{"formula": "cubic nickel disilicide(110) surface", "sg": "No. 225", "case": "film 3.8 angstroms in thickness", "xc": "revPBE", "work function [eV]": 4.24, "expt.": "NiSi2 (Fm-3m): work function = 5.03 eV"}
{"formula": "rhombohedral scandium monosulfide", "sg": "No. 166", "case": "ε_biaxial = +3%, strain plane (111)", "xc": "LDA", "density of states within about 0.4 eV of the Fermi level [states/eV per atom]": 0.573}